crystal, symmetry, method, net magnetization [μ_B/atom]
SnSe, P6₃mc, r²SCAN+rVV10, 0.00
Lu₂Co₃Be₁₄, R3̄m, r²SCAN, 0.07
La5Ge3, C2/m, r²SCAN+rVV10, 0.00
CsC2N3, Imm2, r²SCAN+rVV10, 0.00
CrReO₅, C2/c, r²SCAN+rVV10, 0.43
orthorhombic SiS₂, -, r²SCAN, 0.00
Na₃AlH₆, P2₁/c, r²SCAN, 0.00
Ni₂Si₃, P3̄m1, LDA, 0.00